Computed values

formula & case & theory & remark & result \\
\hline
non-crystalline Al₂O₃ carrying 7.2 OH per nm² of surface & surface Al atom (bonded to 4 O, and to C of the adsorbate; 1.7 Å below the adsorbate-free surface's top heavy atom) beside intact adsorbed 1,3-dimethylimidazol-2-ylidene, adsorbate coverage of 0.90 per nm² & r²SCAN+rVV10 & one small patch, and a learned potential made the glass; the surface is metastable, as it has a lower form & distance from Al to its nearest bonded O neighbour 1.84 Å; max. Al-O bond distance 1.99 Å; Al–C bond length to the adsorbate 2.09 Å \\
low-cristobalite SiO₂ (101) facet terminated by single silanols at 4.9/nm² & Al atom (in AlCl3HHfO2; bonded to 2 O, and to 2 O of the surface) of the adsorbed product of the step Al-O-H* + HfCl4 → Al-O-HfCl3* + HCl (earlier: AlMe3 monomer binds at O-H and loses Me as CH4, then H2O replaces the grafted group's Me with OH, releasing CH4 (twice)), adsorbate coverage of 0.61 per nm² & r²SCAN+rVV10 & the product may have lower forms & distance from Al to its nearest bonded O neighbour 1.72 Å; max. Al-O bond distance 1.73 Å; d_min(Al_ads–O_surf) 1.71 Å; length of the longest bond from aluminum to surface oxygen 1.93 Å; height relative to the topmost heavy atom of the surface before adsorption 0.8 Å \\